Simulation summary

Calculations on Ag3AuIn3O8 in P-1 with r2SCAN meta-GGA yield an energy separation to the next valence band of the same spin of 0.11 eV.

With r2SCAN+U, we obtain for FePO4·H2O in C2/c an energy separation to the next valence band of the same spin of 0.25 eV.

With r2SCAN+rVV10, we obtain for the barium mercury iodide Ba4HgI5 in Immm an energy separation to the next valence band of the same spin of 0.43 eV.

Calculations on copper tungstate (CuWO4) in P-1 with r2SCAN meta-GGA yield an energy separation to the next valence band of the same spin of 0.00 eV.